Simulation summary

ScBiO2I2 (P4mm), on the lattice of YBiO2I2
functional: r2SCAN+D3(BJ)
softest optical mode frequency at q = 0 (negative if unstable): -31.75 cm⁻¹

TiRh₄ (No. 139), in the CrRh₄ lattice
functional: MACE-MPA-0 (machine-learned potential)
softest optical mode frequency at q = 0 (negative if unstable): 88.73 cm⁻¹

CoAgTe₄ (No. 10), pressure: 1 GPa
functional: HSE
softest optical mode frequency at q = 0 (negative if unstable): 62.02 cm⁻¹

CoIr₇ (No. 225)
functional: HSE
c44: 267.7 GPa
maximum local spin moment: 2.428 Bohr magnetons
VRH Poisson's ratio: 0.238
polycrystalline longitudinal sound velocity: 5.548 km s⁻¹
isotropic aggregate VS: 3.252 km s⁻¹
Debye temperature derived from elastic moduli: 446.9 K